First-principles data

When AlGaTe2 [No. 187] is calculated with r²SCAN, the compression modulus is 18 GPa.

We ran r²SCAN+rVV10 on SrAs2O6 [No. 162] and found that its net spin moment is 0.00 μB per atom.

When ZnAg2Ba6 [No. 69] is calculated with r²SCAN, the mass per unit volume is 4.66 g/cm^3, the energy above the convex hull of competing phases is 5 meV atom⁻¹, the E_coh is 2.32 eV/atom and the N(E_F) is 1.00 per eV per atom.

When TiAl3-type Ga3Hf is calculated with G0W0 from r²SCAN, the hot-electron lifetime at 2 eV (G0W0) is 18.4 fs, the hot-electron inelastic mean free path at 2 eV calculated with G0W0 is 12.4 nm, the hot-electron inelastic mean free path at 5 eV calculated with G0W0 is 1.9 nm, the G0W0 quasiparticle lifetime of holes 2 eV below the Fermi level is 9.8 fs and the G0W0 hole inelastic mean free path at 2 eV is 7.1 nm.

We ran r²SCAN on AlTaGe [No. 43] and found that its calculated bandgap energy is 0.00 eV.

We ran r²SCAN+rVV10 on Ag2BaTlTe4 (107) [No. 107] and found that its E_surf is 0.46 J m⁻².

When the (100) surface of HfNb5 [Cmmm] is calculated with r²SCAN, the work function Φ is 4.56 eV.

We ran r²SCAN on InMg2SbN4 [No. 31] and found that its mass per unit volume is 5.09 g/cm^3, its energy above the convex hull of competing phases is 7 meV atom⁻¹ and its E_coh is 3.89 eV/atom.